Computed values

At the r²SCAN + harmonic transition-state theory level, B_{i} diffusion in cubic CoSi [P2_13] (remark: not checked against measurements; most of the impurity would be trapped at vacancies, so a measured diffusivity would be lower) shows a log₁₀ D (D in m²/s) at 100 °C of -27.7, a log₁₀ D (D in m²/s) at 400 °C of -17.9, a log₁₀ D (D in m²/s) at 800 °C of -13.4, an activation energy for diffusion from the Arrhenius slope at 400 °C of 1.63 eV and a log₁₀ of the diffusivity prefactor in m²/s at 400 °C of -5.7. At the harmonic transition-state theory on rev-vdW-DF2 level, the reaction H2* → 2 H* on Ir(211) precovered with 2.2 (Cp) per nm² (1.82 nm² cell) (remark: this method missed its lab check on clean surfaces' barriers; it may split as it lands; the saddle is mainly another motion than the bond's breaking) shows a log₁₀ of the forward rate constant kf (s⁻¹) at 200 °C of 11.0, a log₁₀ of the forward rate constant kf (s⁻¹) at 300 °C of 11.2 and a log₁₀ of the forward rate constant kf (s⁻¹) at 400 °C of 11.3. At the rev-vdW-DF2 level, the band of the Si-O stretch of OH bonded to Si (the lower in wavenumber of 2 such; one mode per cell) at the reacting site after the step O-H* + Hf(MeCp)2Me(OMe) → O-Hf(MeCp)2(OMe)* + CH4 on α-cristobalite SiO2(101) surface with 4.9 single silanol groups per nm² (1.6 nm² cell) (remark: the product may have lower forms) shows a ⟨d⟩ of the stretching bonds of 1.635 angstrom. According to r²SCAN + harmonic transition-state theory, an As dangling bond (backed by two Ga and one In) near the interface of Al2O3 on In0.5Ga0.5As(110) (1.1 Å into the In0.5Ga0.5As from interface 2, the lower (110) face of In0.5Ga0.5As against Al2O3, total charge 0, reaction: As-H → bare As + H in a nearby bond) (remark: one path at one site in one model; the products have a lower arrangement; only H's modes are counted; no tunnelling; not checked against measurements) has a reverse-rate isotope ratio, H over D, at T = 125 °C of 2.4 and a reverse-rate isotope ratio, H over D, at T = 400 °C of 1.8. At the r²SCAN-D4/SMD//B3LYP-D4 level, the aqueous-phase hydrolysis of the Si-O linkage by water in the Si(OH)2F-OSiH3 cluster representing SiO2 (no further explicit waters, etchant at 1 mol/L, associative path) (remark: this method missed its lab check) shows a free energy of activation ΔG_act (25 °C, max. rise from reactants or any prior minimum) of 116.4 kJ mol⁻¹ and a log10(k_Eyring/s⁻¹) per bond at 25 °C in pure water of -7.6. At the r²SCAN+rVV10 level, the ligand transfer F* + Ga(NMe2)3 → NMe2* + GaF(NMe2)2, which hands NMe2 to a top Al atom (originally bonded to 3 O and 3 F) on fluorinated α-Al2O3(0001), with 15.3 F per nm² (1.37 nm² cell) (remark: not checked against measurements) shows an adsorption energy E_ads prior to reaction, with negative values for exothermic adsorption of -0.65 eV and an E_rxn for the most stable form of the surface found, isolated reactants to isolated products of 1.27 eV. According to rev-vdW-DF2, Fe_5 cluster on the clean MgO(100) surface (unreacted with the surface) (remark: the same calculation in r2SCAN+rVV10 missed its lab check; the flat form isn't level) has an E_upright/heaped − E_flat of -1.57 eV. According to transition-state theory on ωB97M-V//PBE0-D3(BJ) with Lindemann falloff, the gas-phase reaction CF2C(OH)CHC(CF3)OH → CF2CCHC(CF3)O + H2O (remark: this method missed its lab check on main-group rates) has a log10(k/s⁻¹) at 300 °C and 100 Pa N2 of -3.5. At the HSE06 level, Mn on Hf's site in HfZrO4 [Pc] (polar orthorhombic phase, Hf and Zr in alternate (001) planes, charge 0, spin 3/2, about C1 symmetry, nucleus: Zr with 7 O at 2.03 to 2.31 Å, 3.38 Å from the atom with the most spin) (remark: hardly checked against measurements for such a metal; the isotropic part is numerically unsure by about 3 MHz; the isotropic part lacks core polarization) shows a ⁹¹Zr principal hyperfine coupling constant of smallest magnitude of -2.34 MHz, an intermediate-magnitude principal value of the ⁹¹Zr hyperfine tensor of -2.53 MHz and a ⁹¹Zr principal hyperfine coupling constant of largest magnitude of -3.59 MHz. According to HSE06 on r²SCAN geometries, an O atom (bonded to 2 Ga and 1 Zn at 1.85 to 1.94 Å) in amorphous oxide with a metal composition of In:Ga:Zn = 1:3:2 (defect-free, quenched sample 6) (remark: such values missed their lab check; a learned potential made the glass; the sign means little, as η is near 1) has a nuclear quadrupole coupling constant C_Q of ¹⁷O of 6.01 MHz. At the ωB97M-V/C-PCM//B3LYP-D4 level, the aqueous cleavage of the Si-H bond of SiH(SiH3)2-H (a cluster model of silicon) by F⁻ (6 further explicit waters, etchant at 1 mol/L, associative path) (remark: this method missed its lab check; the change with temperature is unreliable) shows a log10 of the Eyring rate constant per bond (s⁻¹) at 80 °C and 1 M etchant of -4.6. According to HSE06-D3(BJ)//r²SCAN+rVV10, the etch step (*Si)(*SiH)2SiH + H2O(g) → (*SiH)2SiH(OH) + *SiH (H2O breaking the Si-Si back bond) on hydrogen-terminated silicon (110) with one Si-H bond per top-layer atom (1.25 nm² cell) (remark: its k-points omit Γ, so the gap may be too wide; the product has a lower form) has a calculated Eg of the thin slab with adsorbed products, surface states included of 2.55 eV.